Calculated properties

The reaction [C8H17O3P]H* + Hf(NMe2)4 → [C8H17O3P]Hf(NMe2)3* + HNMe2 (Hf(NMe2)4 = tetrakis(dimethylamido)hafnium) at a full inhibitor layer of octylphosphonic acid (bound by OctPO3H2 + OH* → PC8H17O3* + H* + H2O; 5.0 per nm²) on amorphous HfO2 with 6.7 OH per nm² (1.19 nm² cell, gas at 10 Pa) was studied in transition-state theory on HSE06-D3(BJ)//r2SCAN+rVV10 (remark: not checked against measurements; from a constrained structure, not a true saddle; one patch of a glass that a learned potential made; the final products' energy is unknown; the reference layer relaxed to a lower form; with estimated vibrations), where its log10 of the site-normalised net rate (s⁻¹) at 150 °C, parallel reactions not considered equals -92.2, its log10 of the site-normalised net rate (s⁻¹) at 250 °C, parallel reactions not considered equals -76.1 and its log10 of the site-normalised net rate (s⁻¹) at 350 °C, parallel reactions not considered equals -65.1.